Calculated properties

Within DFT-PBEsol, Janus monolayer Pb2SeTe of SnS type with Pb–Se in the top sublayer and Pb–Te in the bottom sublayer (with the polar displacement along the diagonal, on its own relaxed lattice) (remark: not checked against measurements) is found to have a relative energy (polar phase set to zero) of 0.10 meV per 4-atom cell.
SnS-type Janus monolayer SiGeTe2 having Si–Te atoms on the top face and Ge–Te atoms on the bottom face (paraelectric phase, on the ferroelectric lattice) was studied in HSE06 on r2SCAN+rVV10 geometries (remark: not checked against measurements), where its relative energy (polar phase set to zero) equals 174.62 meV per 4-atom cell.